First-principles data

formula; symmetry; system; method; remark; result; measured
LiAgS; F-43m; -; DFT-r2SCAN; -; electron band mass 0.17 m_0; -
SrTaNO2; P4mm; on the lattice of BaTaNO2; DFT-HSE06; doubtful: two programs disagree under PBEsol; computed band gap 2.78 eV; unstrained SrTaNO2 (I4/mcm): band gap 2.1 eV
Na2PdO2; Cmc21, orthorhombic; -; DFT-r2SCAN; doubtful; harmonic average of the effective mass of holes over crystal directions 2.698 m_0; -
YSc2In3Te6; C2/m, monoclinic; -; DFT-r2SCAN; -; E_f -1.06 eV per atom; -
MgGa2; P-62m, hexagonal; -; DFT-PBEsol; -; product of resistivity and electron mean free path along the c direction 6.731 10⁻¹⁶ Ω m²; -
NbWVC3; Cm, monoclinic; -; PET-OMAD-S (machine-learned potential); -; bulk elastic modulus 296 GPa; -
CaAl2Te4; P4/nbm; -; DFT-PBEsol; -; bulk elastic modulus 31 GPa; -
AgNCO; P21/m, monoclinic; +1% biaxial strain parallel to (001); r²SCAN+D3(BJ); -; "energy difference ΔE with respect to the unstrained lattice 0.257 meV atom⁻¹; average in-plane stress (σ_xx + σ_yy)/2 (tensile > 0) 0.286 GPa"; -
Rb2PdS2; Immm, orthorhombic; -; DFT-r2SCAN; -; total (electronic + ionic) dielectric constant 8.4; -
TiZrV2Si2; I4mm, tetragonal; -; r²SCAN+SOC; -; volume per atom 15.4 Å³ per atom; -
NaAg3HfS4; P-43m, cubic; -; DFT-r2SCAN; -; "lowest optical phonon frequency at Γ (imaginary shown as negative) 35.23 cm-1; relative permittivity ε_r (electronic contribution, averaged over directions) 4.635; direction-averaged n(0) 2.153; birefringence Δn (n_e − n_o) 0.000"; -
ordered FeSn0.5Si0.5; Immm, orthorhombic; -; DFT (LDA); -; density of states within about 0.4 eV of the Fermi energy 0.699 states/eV per atom; -
CsKAg2Te2; P-3m1, trigonal; -; DFT-PBEsol; -; volume per atom 33.3 Å³ per atom; -
MgBe3Se4; P-43m, cubic; -; PET-OMAD-S (machine-learned potential); -; "Hill shear modulus 34.97 GPa; VRH Young's modulus 89.32 GPa; largest normal-mode wavenumber at the simulation cell's Brillouin-zone center 540.1 cm-1; formation energy referenced to the F-43m phases of MgSe and BeSe 67.71 meV atom⁻¹; Poisson's ratio from the Hill-averaged bulk and shear moduli 0.277; longitudinal wave velocity of the polycrystalline aggregate 5.326 km s⁻¹"; -
YTiBr2Cl4; P1, triclinic; -; r²SCAN+D3(BJ)-ATM; -; volume per atom 28.8 Å³ per atom; -
Ga2GeTe; I-42d, tetragonal; -; PET-OMat-S (machine-learned potential); -; "Hill shear modulus 26.03 GPa; VRH Young's modulus 64.40 GPa; C11 64.89 GPa; C12 29.68 GPa; C13 28.25 GPa; C33 65.41 GPa"; -
zincblende cadmium selenide; -; +2% equibiaxial strain in (110), other strain components zero; DFT-HSE06; -; computed band gap 1.35 eV; unstrained CdSe (cubic, F-43m): band gap 1.77 eV (0 K value)
SrFe2F6; P-31m; -; DFT-r2SCAN; "doubtful: the result may have an error that comes from the set-up or the analysis; without LO-TO splitting"; highest Γ-point phonon frequency 451 cm-1; -
Ni2AuCu3; P4/mmm; -; MACE-MPA-0 (machine-learned potential); -; "C11 143.5 GPa; C12 161.8 GPa; C13 144.4 GPa; C33 172.2 GPa; C44 93.44 GPa"; -
Ag4SnIn; P4/mmm, tetragonal; -; DFT-HSE06; -; bulk elastic modulus 74 GPa; -
AgRhS2; P-3m1, trigonal; -; SG4; without LO-TO splitting; highest Γ-point phonon frequency 302 cm-1; -
CdZn2In2O6; R3m, rhombohedral; -3% biaxial strain parallel to (11-20); DFT-PBEsol; -; lowest optical phonon frequency at Γ (imaginary shown as negative) 35.35 cm-1; -
Lu2SSeH2; P-3m1; -; DFT-HSE06; -; computed band gap 2.81 eV; -
VFeO3; R3c, rhombohedral; -; PET-OMat-S (machine-learned potential); -; bulk elastic modulus 184 GPa; -